Computed values

According to DFT-r2SCAN, mercury magnesium zinc selenide (Hg3MgZn3Se7) in P1 has a CBM effective mass of 0.08 mₑ.
At the r2SCAN+rVV10+SOC level, ordered Cs0.5Rb0.5Cu2VS4 in Pm shows a CBM effective mass of 3.45 mₑ.